First-principles data

r²SCAN+rVV10 run on silicon phosphide (SiP) in P63/mmc finished: magnetic moment = 0.0 Bohr magnetons per atom
PBE run on Y5Si3 in P63/mcm finished: magnetic moment = 0.0 Bohr magnetons per atom
r2SCAN run on monobasic lead sulfate (Pb2O(SO4)) in C2/m finished: magnetic moment = 0.0 Bohr magnetons per atom
r²SCAN+U run on CoVO(AsO4) in C2/c finished: magnetic moment = 0.6 Bohr magnetons per atom
r2SCAN run on ThPaC2 in I41/amd finished: magnetic moment = 0.0 Bohr magnetons per atom
r²SCAN+D3 run on Se in P-3m1 finished: magnetic moment = 0.0 Bohr magnetons per atom
r²SCAN+rVV10 run on FeCrO3 in R-3 finished: magnetic moment = 0.4 Bohr magnetons per atom
PBE run on nickel dioxide (NiO2) in Pnnm finished: magnetic moment = 0.0 Bohr magnetons per atom
r2SCAN run on K2Sr(O2)2 in P-4m2 finished: magnetic moment = 0.0 Bohr magnetons per atom
r²SCAN+U run on Li2Ni3O6 in P-1 finished: magnetic moment = 0.0 Bohr magnetons per atom
r2SCAN run on LiEuAlF6 in F-43m finished: magnetic moment = 0.8 Bohr magnetons per atom
r²SCAN+D4 run on Pt5Te2Cl8 in C2/m finished: magnetic moment = 0.0 Bohr magnetons per atom